DFT results

[one-shot HSE06 on r2SCAN+rVV10 orbitals and geometries] isolated slab with 6 metal-atom layers built from bulk ferroelectric Pca21 Hf0.5Zr0.5O2 in the (100) orientation, bare faces, alternately stacked Hf and Zr planes, polar direction parallel to c (remark: not checked against measurements): surface energy (mean of both faces) = 1.45 J/m^2, total energy relative to the bulk m-phase (P21/c) = 451.2 meV per cation, polymorph energy of the bulk from which the slab was cut, measured from the monoclinic (P21/c) bulk = 66.1 meV per cation
[LDA on r2SCAN+rVV10 geometries] isolated slab with 12 metal-atom layers built from bulk ferroelectric Pca21 HfO2 in the (001) orientation, Ps along c, 1×2 surface mesh, O²⁻ added to and removed from the positive and negative faces respectively, 1 each per 52 Å² cell (remark: not checked against measurements): surface energy (mean of both faces) = 2.24 J/m^2, total energy relative to the bulk m-phase (P21/c) = 353.9 meV per cation, polymorph energy of the bulk from which the slab was cut, measured from the monoclinic (P21/c) bulk = 48.6 meV per cation, E_vac at the face with positive polarisation charge referenced to E_vac at the face with negative polarisation charge = -0.04 eV
[r2SCAN on r2SCAN+rVV10 geometries] a free-standing (110) film of 8 cation layers cut from polar orthorhombic (Pca21) ZrO2, polar axis c, with 2 × (O replaced by 2 F) on each face per 37 Å² cell (remark: not checked against measurements): surface energy (mean of both faces, relative to the crystal and free HF and H2O at 0 K) = -0.58 J/m^2, formation energy relative to bulk monoclinic P21/c and gas-phase HF and H2O at 0 K = -119.2 meV per cation, polymorph energy of the bulk from which the slab was cut, measured from the monoclinic (P21/c) bulk = 50.0 meV per cation, E_sub per substitution of 2 F for one O on the pristine slab, using HF and producing H2O (negative when energetically favoured) = -2.595 eV, absolute electrostatic potential energy difference between the vacuum regions on either side of the slab = 0.00 eV